Calculated properties

r²SCAN+rVV10 run on unpassivated GaAs(110) surface, reaction AlMe3 → AlMe2* + Me* (dissociative adsorption), periodic surface cell, 1.35 nm² finished: d(Al–As) at the TS (bond formed) = 2.44 Å, d(C–Ga) at the TS (bond formed) = 2.03 Å, TS bond length of the Al–C bond that is cleaved = 2.63 Å, lower-bound estimate of the transition structure's imaginary frequency = 48 cm-1